Simulation summary

PBEsol predicts that RbPbIrH₆ (space group P3m1, #156) has an elastic constant C13 of 7.43 GPa, an elastic constant C33 of 21.07 GPa, an elastic constant C44 of 5.71 GPa, a Poisson's ratio (Hill average) of 0.281, a longitudinal speed of sound in a polycrystal of 2.235 km/s and a transverse speed of sound in a polycrystal of 1.234 km/s.

N12 gives SrAg₂Se₂ (space group P3̄m1, #164) an elastic constant C13 of 33.66 GPa, an elastic constant C33 of 77.68 GPa, an elastic constant C44 of 17.75 GPa, a Poisson's ratio (Hill average) of 0.318, a longitudinal speed of sound in a polycrystal of 3.501 km/s and a transverse speed of sound in a polycrystal of 1.808 km/s.

PBEsol gives ZrRu₂Sb (space group P4/mmm, #123) an elastic constant C13 of 159.0 GPa, an elastic constant C33 of 318.9 GPa, an elastic constant C44 of 71.41 GPa, a Drude plasma energy (mean over directions) of 3.679 eV, a Drude plasma energy (in the basal plane) of 2.792 eV and a Drude plasma energy (along c) of 5.002 eV.

BEEF-vdW gives SrBe₂As₂ (space group I4/mmm, #139) an elastic constant C13 of 27.25 GPa, an elastic constant C33 of 111.8 GPa, an elastic constant C44 of 16.11 GPa, a Poisson's ratio (Hill average) of 0.294, a longitudinal speed of sound in a polycrystal of 4.670 km/s and a transverse speed of sound in a polycrystal of 2.521 km/s.

PBEsol predicts that LiLaTe₂ (space group R3̄m, #166) has an elastic constant C13 of 21.78 GPa, an elastic constant C33 of 46.75 GPa, an elastic constant C44 of 14.72 GPa, a Poisson's ratio (Hill average) of 0.285, a longitudinal speed of sound in a polycrystal of 3.171 km/s and a transverse speed of sound in a polycrystal of 1.740 km/s.

PBEsol predicts that CsNaMg2As2 (space group P4mm) has an elastic constant C13 of 11.85 GPa, an elastic constant C33 of 24.88 GPa, an elastic constant C44 of 5.39 GPa, a Poisson's ratio (Hill average) of 0.268, a longitudinal speed of sound in a polycrystal of 3.279 km/s and a transverse speed of sound in a polycrystal of 1.846 km/s.

PBEsol gives CaLi4P2 (space group R-3m) an elastic constant C13 of 13.38 GPa, an elastic constant C33 of 95.30 GPa, an elastic constant C44 of 32.81 GPa, a Poisson's ratio (Hill average) of 0.165, a longitudinal speed of sound in a polycrystal of 7.257 km/s and a transverse speed of sound in a polycrystal of 4.597 km/s.

PBEsol predicts that Mn2NiAl3 (space group P4/mmm) has an elastic constant C13 of 125.9 GPa, an elastic constant C33 of 160.9 GPa, an elastic constant C44 of 137.2 GPa, a largest spin moment on one atom of 2.162 μB, a Poisson's ratio (Hill average) of 0.259 and a longitudinal speed of sound in a polycrystal of 6.900 km/s.